First-principles data

- S (P3_121), +2.25% isotropic strain within the (0001) plane: r2SCAN+D4 ΔE vs. the undeformed cell 0.993 meV atom⁻¹, average of the two in-plane principal stresses (tension taken as positive) 0.341 GPa